{"formula": "m-zirconia", "case": "In dopant on a Zr site, charge -1, atom: Zr with 7 O at 2.00 to 2.29 Å, 3.9 Å from the defect", "xc": "r2SCAN ΔSCF", "remark": "such values missed their lab check, which had only other elements", "core-level Zr 3d binding-energy shift (relative to the perfect crystal) [eV]": -0.28, "initial-state part of the Zr 3d shift (relative to the perfect crystal) [eV]": -0.29, "final-state (screening) part of the Zr 3d shift (relative to the perfect crystal) [eV]": 0.01}
{"formula": "HfZrO4", "sg": "Pc", "case": "vacancy of O next to a vacancy of O, polar orthorhombic phase, Hf and Zr in alternate (001) planes, charge +2, on the O site with 2 Hf at 2.04 to 2.13 Å and 1 Zr at 2.17 Å and the O site with 2 Hf at 2.12 to 2.24 Å and 2 Zr at 2.15 to 2.26 Å, atom: Zr with 6 O at 2.04 to 2.24 Å, 2.2 Å from the defect", "xc": "r2SCAN ΔSCF", "remark": "such values missed their lab check, which had only other elements", "core-level Zr 3d binding-energy shift (relative to the perfect crystal) [eV]": -0.95, "initial-state part of the Zr 3d shift (relative to the perfect crystal) [eV]": -0.39, "final-state (screening) part of the Zr 3d shift (relative to the perfect crystal) [eV]": -0.56}
{"formula": "amorphous Al2O3 capped with amorphous ZrO2", "case": "Zr atom (bonded to 6 O at 1.97 to 2.14 Å; 1.1 Å into the amorphous ZrO2 from the interface) in a stack", "xc": "r2SCAN ΔSCF on HSE06 geometries", "remark": "atoms' shifts narrowly missed their lab check; one small model of the interface", "core-level Zr 3d binding-energy shift (relative to the mean line inside the amorphous ZrO2) [eV]": -0.11}
{"formula": "monoclinic ZrO2(010) between TiN(001) electrodes with 5.5 more O per nm²", "case": "Zr atom (bonded to 8 O at 2.08 to 2.51 Å; 2.1 Å from the defect's centre; 3.1 Å into the monoclinic ZrO2(010) from the electrode's outer plane) at an O vacancy (2.0 Å into the monoclinic ZrO2(010) from the electrode's outer plane) in a stack", "xc": "LAK ΔSCF on r2SCAN geometries", "remark": "atoms' shifts narrowly missed their lab check; one small model of the interface; includes a wider rearrangement of the stack; atoms move off their sites; the defect has rebonded away from its first site; without the defect, a final state screened by an electron from the metal, up to 1 eV under the poorly screened one; a final state screened by an electron from the metal, up to 1 eV under the poorly screened one", "core-level Zr 3d binding-energy shift (relative to the same atom without the defect) [eV]": 0.09}
{"formula": "ZrSiO4", "sg": "I41/amd", "case": "vacancy of Zr, charge -4, atom: Zr with 8 O at 1.97 to 2.45 Å, 3.5 Å from the defect", "xc": "HSE06 ΔSCF on r2SCAN geometries", "remark": "such values missed their lab check, which had only other elements", "core-level Zr 3d binding-energy shift (relative to the perfect crystal) [eV]": -1.44}
{"formula": "interface model of orthorhombic Hf0.5Zr0.5O2(100) on a-Al2O3", "case": "Zr atom (bonded to 7 O at 2.06 to 2.34 Å; 4.1 Å into the orthorhombic Hf0.5Zr0.5O2 from the interface) in a stack", "xc": "HSE06 ΔSCF", "remark": "atoms' shifts narrowly missed their lab check; one small model of the interface; the alloy is an ordered stand-in", "core-level Zr 3d binding-energy shift (relative to the mean line inside the orthorhombic Hf0.5Zr0.5O2) [eV]": 0.18}
{"formula": "Hf0.5Zr0.5O2/SiO2 on Si(001)", "case": "Zr atom (bonded to 7 O at 2.03 to 2.36 Å; 3.0 Å into the amorphous Hf0.5Zr0.5O2 from the SiO2/Hf0.5Zr0.5O2 interface nearest the channel's lower face) in a stack", "xc": "r2SCAN ΔSCF on HSE06 geometries", "remark": "atoms' shifts narrowly missed their lab check; one small model of the interface; a final state kept from drawing electrons into an empty level", "core-level Zr 3d binding-energy shift (relative to the mean line inside the amorphous Hf0.5Zr0.5O2) [eV]": 0.27}
{"formula": "ZrO2/SiO2 (IL)/Si(001)", "case": "Zr atom (bonded to 7 O at 1.96 to 2.41 Å; 0.3 Å into the amorphous SiO2 from the SiO2/ZrO2 interface nearest the channel's lower face) in a stack", "xc": "r2SCAN ΔSCF on HSE06 geometries", "remark": "atoms' shifts narrowly missed their lab check; one small model of the interface; a final state kept from drawing electrons into an empty level; includes this model's interface dipole", "core-level Zr 3d binding-energy shift (relative to the mean line inside the amorphous ZrO2) [eV]": 0.14}
{"formula": "interface model of orthorhombic Hf0.5Zr0.5O2(100) on a-SiO2", "case": "Zr atom (bonded to 6 O at 2.01 to 2.29 Å; 2.2 Å from the defect's centre; 3.7 Å into the orthorhombic Hf0.5Zr0.5O2 from the interface) at an O vacancy (charge +1; spin moment 1 μB; 3.0 Å into the orthorhombic Hf0.5Zr0.5O2 from the interface) in a stack", "xc": "PBEsol ΔSCF on HSE06 geometries", "remark": "atoms' shifts narrowly missed their lab check; one small model of the interface; the alloy is an ordered stand-in; the mean of any spin-split line; includes a move of the unpaired electrons, which photoemission may not show", "core-level Zr 3d binding-energy shift (relative to the same atom without the defect) [eV]": -0.54}
{"formula": "orthorhombic Hf0.5Zr0.5O2 between TiN(111) electrodes with 5.6 more O per nm²", "case": "Zr atom (bonded to 6 O at 2.10 to 2.41 Å and 1 C at 2.17 Å; bonded to the added C; 2.7 Å into the orthorhombic Hf0.5Zr0.5O2 from the electrode's outer plane that the polarization points away from) at C on O's site (1.4 Å outside the electrode's outer plane that the polarization points away from) in a stack", "xc": "PBEsol ΔSCF on r2SCAN geometries", "remark": "atoms' shifts narrowly missed their lab check; one small model of the interface; the oxide has a head-to-head domain wall; without the defect, a final state screened by an electron from the metal, up to 1 eV under the poorly screened one; a final state screened by an electron from the metal, up to 1 eV under the poorly screened one", "core-level Zr 3d binding-energy shift (relative to the same atom without the defect) [eV]": -0.70, "initial-state part of the Zr 3d shift (relative to the same atom without the defect) [eV]": -0.79, "final-state (screening) part of the Zr 3d shift (relative to the same atom without the defect) [eV]": 0.09}
{"formula": "α-quartz silica", "sg": "No. 154", "case": "H–Zr defect pair (H_i–Zr_Si), charge -1, atom: Zr with 1 H at 1.92 Å and 4 O at 1.96 to 2.00 Å, part of the defect", "xc": "HSE06 ΔSCF on r2SCAN geometries", "remark": "such values missed their lab check, which had only other elements", "core-level Zr 3d binding-energy shift (relative to Zr on Si's site at charge 0) [eV]": -1.78}